| Formula | Symmetry | Case | Functional | Remark | Result |
|---|---|---|---|---|---|
| TaW<sub>3</sub>MoN<sub>5</sub> | P3m1 | - | r²SCAN | - | lattice constant a 2.878 Å; lattice constant c 14.36 Å |
| ZnGaBi | F-43m | - | PBEsol+D3(BJ) | - | computed electronic band gap 0.00 eV |
| NaTl2AlF6 | Fm-3m | (110) surface, 11.7 Å film | r²SCAN | - | E<sub>vac</sub> − E<sub>CBM</sub> 2.47 eV |
| L12 MnNi3 | Pm-3m | Sn substituting for Ni, 1 in 24 | GAM | doubtful | net spin magnetisation per cell 41.02 μ_B |
| Ba2UMnS4O2 | I4/mmm | - | PET-OMat-S (machine-learned potential) | - | max. Γ phonon freq. (computed cell) 721.9 cm^-1 |
| KTlHgSnTe<sub>4</sub> | I222 | - | r²SCAN | - | hole eff. mass (directional harmonic avg.) 0.750 m_e; Hill-averaged shear modulus G<sub>H</sub> 11.63 GPa; E<sub>Hill</sub> 29.37 GPa; mixing enthalpy with respect to I-42m Tl<sub>2</sub>HgSnTe<sub>4</sub> and I-42m K<sub>2</sub>HgSnTe<sub>4</sub> -4.298 meV atom⁻¹; Voigt-Reuss-Hill Poisson ratio ν<sub>VRH</sub> 0.262; polycrystalline longitudinal sound velocity 2.361 km s⁻¹ |
| (010) Ca<sub>3</sub>SiO<sub>4</sub>Br<sub>2</sub> surface | P-1 | 14.6 Å film | r²SCAN | - | mean distance to the closest neighbouring atom 2.091 Å; separation of the film's two opposite outermost atomic planes 14.08 Å; minimum interatomic distance 1.611 Å |
| Ti3Al | P63/mmc | Pd substituting for Al, 1 in 6 | vdW-DF3-opt2 | - | computed electronic gap between occupied and empty levels 0.000 eV |
| Cu<sub>2</sub>ZnSiS<sub>2</sub>Te<sub>2</sub> | Fmm2 | - | r2SCAN+D3(BJ) | - | computed electronic band gap 0.46 eV |
| Hf<sub>3</sub>Zr<sub>3</sub>C<sub>2</sub>N<sub>4</sub> | P3m1 | Ge<sub>C</sub> defect (next to 6 Zr), 1 in 6 | r²SCAN | - | density of electronic states g(E) within roughly 0.4 eV on either side of the Fermi level 0.271 states/eV per atom |
| In<sub>3</sub>NP<sub>2</sub> | Imm2 | - | DFT-LDA | - | computed electronic band gap 0.00 eV |
| CsScS2 | P63/mmc | (11-20) surface, 9.6 Å film | r2SCAN+rVV10 | - | surface formation energy 0.60 J/m² |
| NbRuSi | P-62m | - | HSE | - | density of electronic states g(E) within roughly 0.4 eV on either side of the Fermi level 0.439 states/eV per atom |
| Sr<sub>2</sub>Ag<sub>4</sub>SbAs<sub>3</sub> | C222 | Ge<sub>As</sub> defect (8-fold site), 1 in 9 | GGA-PBEsol | - | density of electronic states g(E) within roughly 0.4 eV on either side of the Fermi level 0.262 states/eV per atom |
| Ga<sub>6</sub>Te<sub>3</sub>SeS<sub>2</sub> | Cm | nanosheet, 1 layer | HSE06+D3(BJ) | - | computed direct band gap 2.546 eV |
| Ge2Si5C | Cm | (010) surface, 7.3 Å film | r2SCAN+D3(BJ)+SOC | doubtful: it includes the strain energy of another functional's geometry | surface formation energy 1.17 J/m² |
| Cr3Si-type Mo<sub>3</sub>Al | - | In<sub>Al</sub> defect, 1 in 8 | rVV10 | doubtful: it includes the strain energy of another functional's geometry | energy of substitution 1.81 eV |
| (100) Au<sub>5</sub>Ag<sub>4</sub> surface | I4/mmm | 4.3 Å film | r²SCAN | doubtful | density of electronic states g(E) within roughly 0.2 eV on either side of the Fermi level 0.223 states/eV per atom |
| (100) CaInO<sub>2</sub>Cl surface | C2/m | 16.2 Å film | r²SCAN | - | E<sub>vac</sub> − E<sub>CBM</sub> 4.07 eV |
| Sc3PtNi2 | P4/mmm | (110) surface, 9.0 Å film | HISS | - | electron work function 3.57 eV |
| Ti<sub>4</sub>P<sub>3</sub> | I-43d | - | r2SCAN+rVV10 | - | density of electronic states g(E) within roughly 0.4 eV on either side of the Fermi level 0.659 states/eV per atom |
| ScCr<sub>2</sub>AlS<sub>6</sub> | R3 | - | GW (G₀W₀@r2SCAN) | - | computed largest eigenvalue gap in the neighborhood of the Fermi level 2.023 eV; computed electronic gap between occupied and empty levels 2.023 eV |
| La2Pd3InSi4 | P-4m2 | Cu substituting for Pd (5-fold site), 1 in 12 | GGA-PBEsol | - | energy of substitution 1.08 eV |
| TiHf2NbC4 | R3m | (11-20) surface, 8.0 Å film | r2SCAN+SOC | - | electron work function 3.65 eV |
| (010) CaNb<sub>2</sub>O<sub>6</sub> surface | C2/m | 5.7 Å film | HSE | - | surface formation energy 0.95 J/m² |
| (100) YPd<sub>2</sub>Ga surface | Pnma | 10.9 Å film | r2SCAN+SOC | - | density of electronic states g(E) within roughly 0.2 eV on either side of the Fermi level 0.577 states/eV per atom |
| TaNbGe | Pnma | (001) surface, 12.7 Å film | HSE | - | electron work function 4.21 eV |
| ZrGaSe | P4/nmm | Ga<sub>i</sub><sup>0</sup> defect, 24-atom cell | DFT-LDA | - | density of electronic states g(E) within roughly 0.4 eV on either side of the Fermi level 0.290 states/eV per atom |
| Sc2InAl5N8 | Pm | neutral N vacancy (site 4 of 8), 32-atom cell, from the pure elements | GGA-PBEsol | - | formation energy E<sub>f</sub> 4.63 eV |
| Pb<sub>4</sub>SSe<sub>3</sub> | P2<sub>1</sub>/m | V<sub>Se</sub><sup>0</sup> defect (site 3 of 3), 32-atom cell | r2SCAN0 | - | computed largest eigenvalue gap in the neighborhood of the Fermi level 1.219 eV; computed electronic gap between occupied and empty levels 1.219 eV |
| Al2GeTe | I-42d | - | HSE | doubtful | effective mass of electrons 0.33 m_e |
| BaRhIn<sub>2</sub> | - | (001) slab, about 8 Å thick, with Al for the outermost In | GGA-PBEsol | - | mean distance to the closest neighbouring atom 2.639 Å; z<sub>max</sub> − z<sub>min</sub> of the atomic positions 6.155 Å; substituent–host NN distance in the slab 2.463 Å |